First-principles data

formula, symmetry, case, method, remark, result
gas-phase reaction BiH2(iPr) → BiH2 + iPr, -, -, ωB97M(2)//PBE0-D3(BJ), not checked against measurements, bond dissociation enthalpy (BDE) at 298 K 186.7 kJ mol⁻¹
dissociative electron capture by gaseous IrO₂I to give IrO₂⁻ and atomic iodine, -, -, r2SCAN-D4//ωB97X-D3(BJ), not checked against measurements, reaction threshold energy from thermochemistry at 0 K -0.65 eV
bond scission in SiClI₃* yielding SiI₃* + Cl* on Si-terminated TiSi(210) (axes chosen so that b < c < a), -, -, rev-vdW-DF2, this method missed its lab check; an adsorbate has partly split; an earlier saddle may be higher; it probably has a faster way to split; no saddle was found on the path, "barrier along the proposed path, relative to the adsorbed reactant 0.01 eV"
InGaZnO₄ with an amorphous structure, -, "Ga atom (neighbours O at 1.85, 1.85 and 1.90 Å; H at 1.60 Å; nearest metal Zn at 3.05 Å; 1.6 Å from the defect) at an O vacancy holding one H (charge +1; as H on metal; the missing O was bonded to 1 Ga and 2 Zn; nearest metals Ga at 1.7 Å, Zn at 2.2 Å, Zn at 2.3 Å, Ga at 3.2 Å and Ga at 3.4 Å)", HSE06 ΔSCF on r2SCAN geometries, "not checked against measurements; a learned potential made the glass; without the cell's charged background, about 0.2 eV higher per unit of positive charge", Ga 2p binding energy relative to the average for gallium in the defect-free film 0.06 eV
the reaction CoCp2* → Co(cyclo[CCHCHCHCH])(Cp)* + H* on Al/Co-terminated CoAl(110), -, -, RPBE//rev-vdW-DF2, this method puts whole depositions too far uphill; the program warned about an electronic state; may include the slab's own magnetism, "energy change of the surface reaction, each species adsorbed on its own -1.45 eV"
2H-WSe₂, -, magnesium interstitial (Mgᵢ), r2SCAN+rVV10 with HSE06 band edges, a further charge may be stable; a lower state may be missing, highest stable charge state 2 e; lowest charge state that is stable 0.00 e
gas-phase dissociative ionization e⁻ + GeCl4(PMe3) → GeCl4⁺ + PMe3 + 2 e⁻, -, -, ωB97M-V//ωB97X-D3(BJ), not checked against measurements, reaction threshold energy from thermochemistry at 0 K 11.69 eV
[Y(NH₂OH)(H₂O)₇]³⁺(aq), -, "square antiprismatic, singlet, ligand bound by 1 O on N, protonated at amine N; ligand, in any protonation state: hydroxylamine", B3LYP-D4/C-PCM with 12 explicit outer waters, -, mean bond length from Y to the ligand's O on N 2.429 Å; average yttrium–water bond length 2.414 Å; number of hydrogen bonds donated to outer-sphere water molecules 14; number of HOH···solute hydrogen bonds from the outer waters 4
the gas-phase dissociative ionization e⁻ + SnH3Ph → SnH2Ph⁺ + H + 2 e⁻, -, -, CCSD(T)//ωB97X-D3(BJ), not checked against measurements, reaction threshold energy from thermochemistry at 0 K 9.97 eV
reaction of MoF₅ with HCl to form MoClF₄ and HF in the gas phase, -, -, r2SCAN-D4//ωB97X-D3(BJ), the same calculation in ωB97M-V missed its lab check on activation energies; the saddle lies below the separated products, enthalpic barrier at 298 K from infinitely separated reactants along the doublet reaction path -12.7 kJ mol⁻¹
"H-containing amorphous SiOCN (11 at.% H, simulated as Si₄₀O₄₀N₁₈C₁₀H₁₄)", -, "reaction Si-N + HCl → Si-Cl + H-N of one molecule with one Si-N bond, on average for 3 bonds taken as representative", rev-vdW-DF2 on r2SCAN+rVV10 geometries, "barely checked against measurements; the glass is a bond-switching model; probably about 0.2 eV too low, to judge by coupled cluster on molecules; many such bonds gave no path; at some sites the attacked bond doesn't fully break", energy of the transition state with respect to the separated reactants (free molecule and glass) 1.44 eV; E_a (from the molecule's lowest state next to the bond) 1.40 eV
amorphous Si₃N₄ with surface densities of 4.3 NH₂ and 4.3 NH per nm², -, "tricarbonyl(trimethylenemethane)ruthenium adsorbed on a full inhibitor layer of benzenethiol (bound by PhSH + NH2* → C6H5S* + NH3; 3.4 per nm²), less one molecule per cell,, 1.16 nm² supercell", transition-state theory on HSE06-D3(BJ)//r2SCAN+rVV10, not checked against measurements; one patch of a glass that a learned potential made; the slab has a lower form; with estimated vibrations, log10 of the rate coefficient for molecular desorption in s⁻¹ at 150 °C 12.0
amorphous-phase MgAl₂O₄, -, "reaction Al-O + H2O → Al-OH + H-O of one molecule with one Al-O bond, single typical site: bond length 1.78 Å, Al under attack with 4 O neighbors, departing O with 3 Al neighbors and angles to the bond of 112° and 117°", transition-state theory on r2SCAN+rVV10, "not checked against measurements; a learned potential made the glass; other bonds change too; includes the molecule's move from another atom, where it may react more easily; rough, as the saddle's unstable mode wasn't resolved; the attacked bond doesn't fully break; a higher saddle may lie on the way; no tunnelling or back reaction", "log10 of the attempt frequency in s⁻¹ at 25 °C, including the zero-point energy factor 13.3; log10 of the attempt frequency in s⁻¹ at 400 °C, including the zero-point energy factor 13.3; log10 of the attempt frequency in s⁻¹ at 900 °C, including the zero-point energy factor 13.4"
HfF₄(100) + 1 HfF₄ unit, -, "reaction Hf* + 4 F* + SiH4(g) → HfHF3(g) + SiH3F(g) at the added Hf atom (originally bonded to 6 F), 1.52 nm² surface cell", RPBE//r2SCAN+rVV10, r2SCAN+rVV10 missed its lab check on which materials etch, overall energy of reaction per atom etched 0.89 eV
the reaction Ni(iPr-dad)2(g) + SiH4(g) → NiSi(s) + 10/3 CH3CHCH2(g) + 2 CH3CN(g) + 2 HCN(g) + 4 H2(g), -, "iPr-dad: 1,4-diisopropyl-1,4-diazabutadiene", r2SCAN+rVV10//rev-vdW-DF2, "this method missed its lab check, putting depositions too far uphill", "reaction energy (electronic) 6.37 eV; ΔG_rxn (200 °C, each gas at 1 bar) -1.86 eV; ΔG_rxn (300 °C, each gas at 1 bar) -3.35 eV; ΔG_rxn (400 °C, each gas at 1 bar) -4.84 eV"
NiAl, Pm-3m, -, RPBE on rescaled r2SCAN geometries, -, bulk DOS at the Fermi level 0.425 states/(eV atom)
Rh₃Nb, No. 194, r2SCAN-relaxed structure, r2SCAN+SOC, -, "ρλ along the a axis at constant λ 9.93 ×10⁻¹⁶ Ω m²; resistivity–mean free path product for transport along c, constant-λ approximation 8.38 ×10⁻¹⁶ Ω m²; ρ_0λ from the directionally averaged conductivity in the constant-mean-free-path approximation 9.36 ×10⁻¹⁶ Ω m²"
inward diffusion of H at the Si-terminated MnP-type RhSi(011) surface, -, "axes b < a < c, 1.3 H atoms/nm², from its most stable site up to 2.15 Å deep to that 2.15 to 4.3 Å deep", BEEF-vdW on rescaled rev-vdW-DF2 geometries, not checked against measurements, "effective barrier for the overall process, ZPE not included 0.44 eV"
the gas-phase dissociative ionization e⁻ + Ta(OEt)2 → Ta(OEt)⁺ + OEt + 2 e⁻, -, -, ωB97M-V//ωB97X-D3(BJ), not checked against measurements; a ground state's spin is unsure; a structure keeps a stray imaginary mode, reaction threshold energy from thermochemistry at 0 K 11.95 eV
gas-phase reaction BH2(vinyl) → BH + C2H4, -, -, ωB97M-V//PBE0-D3(BJ), not checked against measurements; the saddle lies below the separated products, "enthalpy of activation at 298 K (one step) 230.5 kJ mol⁻¹; G_TS − G_reactants at 298 K and 1 bar, single step 232 kJ mol⁻¹; G_TS − G_reactants at 500 K and 1 bar, single step 234 kJ mol⁻¹; G_TS − G_reactants at 700 K and 1 bar, single step 235 kJ mol⁻¹"
W-site B in amorphous W₂N, -, "mean across local environments, one per site", RPBE on r2SCAN geometries, not checked against measurements; a learned potential made the glass; some hops end in hardly any well; some hops don't start from their lowest state; sites were chosen for an easy hop of the host's atom, migration barrier into a neighboring W vacancy 1.60 eV
"thermal ALD of Rh on Rh(111) from Rh(acac)(cod), then HI, then H2", -, "doses: 10 Pa for 2 s then 100 Pa for 10 s then 100 Pa for 10 s, with 5 s purges, acac: acetylacetonate, cod: 1,5-cyclooctadiene", a mean-field microkinetic model on r2SCAN+rVV10//rev-vdW-DF2 (worse than guessing on published processes), "this model missed its lab check; the model has no sink for the precursor's carbon, so any that stays limits growth; the slab's lower magnetic state isn't used; self-limited growth", net areal density of Rh atoms added per cycle at 300 °C 0.19 atoms/nm²; net areal density of Rh atoms added per cycle at 400 °C 1.7 atoms/nm²
NaCl-type GaN with Lu substituting 25% of the cations, -, "0 GPa, Ga₃₆Lu₁₂N₄₈ quasirandom supercell, single configuration", GGA-PBEsol, not checked against measurements, a-axis lattice parameter 4.376 Å
cubic Y₂O₃, -, "oxygen-site fluorine (F_O), charge 0, spin 1/2, about C1 symmetry, nucleus: Y with 6 O at 2.24 to 2.37 Å, 3.72 Å from the atom with the most spin", PBEsol on HSE06 geometries, this charge is never the stable one, ∫(ρ↑ − ρ↓) dV over the atom's Voronoi cell 0.114 electrons
"gallium-doped Hf₀.₅Zr₀.₅O₂ in the polar Pca2_1 phase, Ga on 6.25% of cation sites with compensating V_O on 1.56% of O sites", -, "(001) film, 0% biaxial strain, Hf₁₅Zr₁₅Ga₂O₆₃ SQS cell, homogeneous polarization switching with polar and spacer layers interchanged", r2SCAN+rVV10, -, mean anion displacement relative to the cations 0.488 Å; Z* of an anion averaged over its travel -1.96 e
amorphous SiO₂ surface with an OH density of 4.1 nm⁻², -, "reaction O-H* + HfCp(NMe2)3 → O-Hf(C5H5)(NMe2)2* + HNMe2 (HfCp(NMe2)3 = (cyclopentadienyl)tris(dimethylamido)hafnium) at a full inhibitor layer of benzotriazole (bound by benzotriazole + OH* → C6H4N3* + H2O; 2.1 per nm²), 1.45 nm² supercell", ωB97M-V//r2SCAN+rVV10, "not checked against measurements; from a constrained structure, not a true saddle; one patch of a glass that a learned potential made; the slab has a lower form; the top may be a constrained point on the way into the layer", "E_TS − E(separated reactants) -0.82 eV; change in transition-state energy on inhibition, inhibited minus uninhibited, most favourable site on each surface 0.89 eV"
polar Pca2₁ phase of HfO₂ with 12.5 cat.% Te, -, "fully relaxed, one Hf₂₈Te₄O₆₄ SQS, uniform shift-across (SA) switching path through Pbcm, O passing through the cation planes", GGA-PBEsol, the same calculation in r2SCAN+rVV10 missed its lab check; real films switch at far lower fields, "forward-switching intrinsic E_c, from the steepest gradient of the energy–polarization path 19.5 MV/cm; intrinsic coercive field from the maximum slope of the switching path, backward 19.9 MV/cm"
Ca-doped antipolar orthorhombic Pbca ZrO₂ with 3.12% Ca on the cation sites and 1.56% charge-compensating O vacancies on the O sites, -, "0 GPa, Zr₃₁CaO₆₃ quasirandom supercell, single configuration", LDA, not checked against measurements, smallest pseudocubic lattice constant 4.990 Å; second-longest pseudocubic lattice parameter 5.052 Å; longest cell edge in the pseudocubic setting 5.214 Å
rutile TiO2 with 1 Si for Ti in 8 formula units, -, "(101) film clamped to the lattice of MoO2, space group P1, the ideal rutile cell's axes, single domain at 0 K and fixed strain", LDA, "the same calculation in r2SCAN+rVV10 missed its lab check; the cell is polar, so this may be a frozen ferroelectric's response; undoped rutile TiO2 comes out much too soft", smallest principal component of the static permittivity tensor 53.0; middle eigenvalue of the static dielectric tensor 80.7; static relative permittivity ε_r (maximum principal value) 132
Bi-site Cl in free-standing BiOCl single layer, -, -, r2SCAN+rVV10+SOC, one charge is never the lowest in HSE06 (negative U); such values missed their lab check, (+2/+1) thermodynamic transition level above the valence band edge 0.33 eV; (+2/+1) thermodynamic transition level below the conduction band edge 2.52 eV; absolute (+2/+1) transition level (vacuum level = 0) -7.41 eV; (+1/0) thermodynamic transition level above the valence band edge 0.14 eV; (+1/0) thermodynamic transition level below the conduction band edge 2.71 eV; absolute (+1/0) transition level (vacuum level = 0) -7.60 eV
2H-AlN, -, "aluminum-site scandium (Sc_Al), uncharged defects at 1E20/cm3, mean over crystal directions", r2SCAN + T-matrix and Boltzmann transport, this method missed its lab check, relative reduction in κ_ph (300 K) 42 %; increase in thermal resistivity at 300 K 2.1 m K/kW
"0.781 at.% Bi-substituted Ge (Fd-3m, impurity density 3.4×10²⁰ cm⁻³)", -, "regularly spaced neutral dopants, constrained to the pristine r2SCAN cell, no SO coupling, CBM assigned to the L point", r²SCAN, not checked against measurements; the sampled k-points may miss some valleys, E_F − E_C 0.292 eV